Calculations on LiInS2 (space group I4/mcm) with DFT (r2SCAN) yield an energy of formation of -0.93 eV per atom.